Computed values

At the r²SCAN level, Al1 Zn1 in R-3m shows an absorption cross section per particle volume (C_abs/V) for a small sphere immersed in water, 400 to 700 nm of 4.9 μm²/μm³ and an absorption cross section per particle volume (C_abs/V) for a small sphere immersed in water, 700 to 1350 nm of 1.3 μm²/μm³.
At the r²SCAN level, Ba1 Ga6 Mg2 in Immm shows an ωp of 3.92 eV, an rms Fermi velocity ⟨v_F²⟩^(1/2) of 6.80 ×10⁵ m/s, a ρ·λ of 22.3 ×10⁻¹⁶ Ω m², a minimum unscreened plasma frequency of 3.48 eV, a highest plasma frequency ωp in any direction of 4.37 eV and a resistivity × MFP along the best axis of 17.4 ×10⁻¹⁶ Ω m².
At the r²SCAN level, Ca1 La1 Zn1 in I4mm shows an elastic tensor component C11 of 55.2 GPa, an elastic tensor component C12 of 13.4 GPa, an elastic tensor component C13 of 21.4 GPa, an elastic tensor component C33 of 47.9 GPa, an elastic tensor component C44 of 21.3 GPa and an elastic tensor component C66 of 26.0 GPa.
According to r²SCAN, NiCoAs2S2 in P21 has a site-resolved magnetic moment (Ni) of 0.61 μ_B and a site-resolved magnetic moment (Co) of 0.44 μ_B.
At the r2SCAN+rVV10 level, Ba5 Bi2 O1 S1 in P4/mmm shows a mean Bader atomic volume of barium of 29.8 Å3, a mean Bader atomic volume of bismuth of 59.0 Å3, a mean Bader atomic volume of oxygen of 16.8 Å3 and a mean Bader atomic volume of sulfur of 47.9 Å3.
At the r²SCAN level, P1 Pt1 Sm1 in P-6m2 shows a DOS(EF) of 0.43 per eV per atom.
At the r²SCAN level, Zr4NbZn3 in P4/mmm shows a rigidity modulus of 35.6 GPa, a Young's modulus E of 96.5 GPa, a Poisson's ratio σ of 0.36, a volumetric mass density of 7.16 g cm⁻³, a bulk modulus −V(∂P/∂V) of 112 GPa and a universal elastic anisotropy (AU) of 3.7.
According to r2SCAN+rVV10, Ba2CaPd3Sb4 in P-4m2 has an unscreened Drude plasma frequency ħω_p of 3.13 eV, a minimum unscreened ħω_p over polarizations of 1.62 eV, a lowest plasmon energy of 11.71 eV, a total solar absorptance of an opaque surface of 52 %, a visible light transmission (VLT) through a 10 nm film of 48 % and an energy width ΔE of the hyperbolic window of 0.00 eV.
According to r2SCAN+U, BaCoF5 in P212121 has a net magnetic moment μ of 0.00 μB per atom.
According to r²SCAN, Au1 Ga1 V6 in C2/m has a V 3d partial density of states at the Fermi level per eV per V atom of 0.83, an Au 5d partial density of states at the Fermi level per eV per Au atom of 0.13, a Ga 4s partial density of states at the Fermi level per eV per Ga atom of 0.014 and a Ga 4p partial density of states at the Fermi level per eV per Ga atom of 0.17.
According to r²SCAN, cubic TiP2O7 in Pa-3 has an average Bader charge of Ti of 2.51 e, an average Bader charge of P of 3.94 e and an average Bader charge of O of -1.48 e.
At the r²SCAN level, La4 O9 Sr3 in Cc shows an elastic tensor component C46 of -0.4 GPa.
According to r2SCAN+rVV10, Cl3 Gd2 H2 I1 in P3m1 has an electron effective mass mn* (density of states) of 19 m_e, an effective density of states in the conduction band at room temperature of 2.1e+21 cm^-3, an energy separation to the next conduction band of the same spin of 0.00 eV, a mh* of 1.7 m_e, a density-of-states mass md* for holes of 3.6 m_e and a valence band effective density of states Nv at room temperature of 1.7e+20 cm^-3.
At the r²SCAN level, Ge1 O6 Se2 in P2_1/c shows a bulk modulus −V(∂P/∂V) of 38.6 GPa.
At the r2SCAN+rVV10 level, Ce3 Na1 Rb3 Se8 in R-3m shows a main component Vzz of the EFG tensor at Rb of -4.09 ×10²¹ V/m², an EFG asymmetry parameter η at the Rb site of 0.77, an unsigned quadrupole coupling constant (QCC) of Rb of 13.2 MHz, a highest pure quadrupole resonance frequency of rubidium of 7.23 MHz, a main component Vzz of the EFG tensor at Na of 0.33 ×10²¹ V/m² and an EFG asymmetry parameter η at the Na site of 0.00.
According to r2SCAN+rVV10, F7 K1 Sb2 in P2_1/c has a rigidity modulus of 11.2 GPa, a Young's modulus E of 29.6 GPa, a Poisson's ratio σ of 0.32, a volumetric mass density of 4.34 g cm⁻³, a bulk modulus −V(∂P/∂V) of 26.3 GPa and a universal elastic anisotropy (AU) of 1.4.
According to r2SCAN+rVV10 shifted to the HSE06 gap, Cl1 Rh1 S1 in P3m1 has a refractive index extrapolated to infinite wavelength of 2.89, an electronic part of the relative permittivity (εel) of 8.35, a refractive index at 589 nm of 3.26, an optical birefringence (λ → ∞) of 0.545, a birefringence at 589 nm of 0.705 and a threshold energy for direct absorption of 1 per micrometer of 2.71 eV.
According to r²SCAN, Ag2 Sc3 Zn1 in P4/mmm has an ωp of 4.49 eV, an rms Fermi velocity ⟨v_F²⟩^(1/2) of 4.62 ×10⁵ m/s, a ρ·λ of 11.6 ×10⁻¹⁶ Ω m², a minimum unscreened plasma frequency of 4.45 eV, a highest plasma frequency ωp in any direction of 4.51 eV and a resistivity × MFP along the best axis of 11.4 ×10⁻¹⁶ Ω m².
According to r²SCAN, Ir5 Mn3 in Cmmm has a net magnetization of 0.22 T and a P(EF) of 49 %.
At the r²SCAN level, Ni1 P1 Sn1 in P2_1/c shows a real part of the dielectric function at 633 nm of 9.8 and an imaginary part of the dielectric function at 633 nm of 33.
At the r2SCAN+rVV10 level, K1 Po2 Y1 in R-3m shows a per-atom electron population of the occupied K(3p) states of 6.0, a centroid of the occupied K 3p PDOS (E_VBM = 0) of -14.24 eV, a per-atom electron population of the occupied Y(4d) states of 1.8, a centroid of the occupied Y 4d PDOS (E_VBM = 0) of -2.16 eV, a per-atom electron population of the occupied Po(6p) states of 4.8 and a centroid of the occupied Po 6p PDOS (E_VBM = 0) of -1.82 eV.
At the r²SCAN level, Ca2Pt4CuSb3 in P-4m2 shows a main component Vzz of the EFG tensor at Ca of 0.19 ×10²¹ V/m², an EFG asymmetry parameter η at the Ca site of 0.78, an unsigned quadrupole coupling constant (QCC) of Ca of 0.186 MHz, a highest pure quadrupole resonance frequency of calcium of 0.037 MHz, a main component Vzz of the EFG tensor at Cu of 1.36 ×10²¹ V/m² and an EFG asymmetry parameter η at the Cu site of 0.00.
According to r2SCAN+U, C1 Fe1 K2 O7 P1 in P2_1/m has a distance to the convex hull of 18 meV/atom and a volumetric mass density of 2.69 g cm⁻³.
According to r²SCAN, Lu5 Tl3 in P6_3/mcm has a N(EF) with SOC of 0.91 per eV per atom.
At the r2SCAN+rVV10 level, Rb4Ac3PuTe8 in R-3m shows an energy separation between the spin-up and spin-down valence band maxima of 0.39 eV and an absolute difference between majority- and minority-spin CBM energies of 0.91 eV.
According to HSE, Fr3 H6 Rh1 in Fm-3m has a computed Eg of 4.23 eV.
At the r2SCAN+U level, Al1 Ce2 O6 V1 in P2_1/c shows a per-atom electron population of the occupied Ce(5d) states of 1.2, a centroid of the occupied Ce 5d PDOS (E_VBM = 0) of -5.08 eV, a per-atom electron population of the occupied Ce(4f) states of 1.2, a centroid of the occupied Ce 4f PDOS (E_VBM = 0) of -0.46 eV, a per-atom electron population of the occupied Al(3p) states of 0.6 and a centroid of the occupied Al 3p PDOS (E_VBM = 0) of -6.21 eV.
According to HSE, Cr1 Hf1 Na1 S4 in P2/m has a computed direct band gap of 2.19 eV and a computed SOC-corrected band gap of 2.14 eV.
At the r²SCAN level, Au5 Mg6 Rh1 in Cmmm (remark: metallic, and in good metals electrons carry most of the heat) shows a B/G ratio of 3.29, a compressional wave velocity of 3.69 km/s, a transverse acoustic velocity of 1.72 km/s, an average speed of sound of 1.93 km/s, a Debye temp. of 224 K and a theoretical minimum κL of 0.60 W m⁻¹ K⁻¹.
According to r2SCAN+U shifted to the HSE06 gap, SrCo(PO4)2 in P-1 has a computed absorption onset energy minus bandgap of 0.13 eV, a threshold energy for direct absorption of 10 per micrometer of 1.10 eV, an α_direct at λ = 589 nm of 13 per μm and a η_max of an ideal 0.5 μm thick solar cell (direct transitions only) of 27.6 %.
At the r2SCAN+U shifted to the HSE06 gap level, Ba2 Fe2 O5 in P4/mmm shows a refractive index extrapolated to infinite wavelength of 2.16, an electronic part of the relative permittivity (εel) of 4.66, a refractive index at 589 nm of 2.26, an optical birefringence (λ → ∞) of 0.097, a birefringence at 589 nm of 0.135 and a threshold energy for direct absorption of 1 per micrometer of 3.49 eV.
According to r2SCAN+U+rVV10, Mn1 Mo2 O8 in P-1 has an elastic tensor component C44 of 24.6 GPa, an elastic tensor component C55 of 18.2 GPa, an elastic tensor component C66 of 76.1 GPa, an elastic tensor component C14 of 1.3 GPa, an elastic tensor component C15 of 1.1 GPa and an elastic tensor component C16 of -19.4 GPa.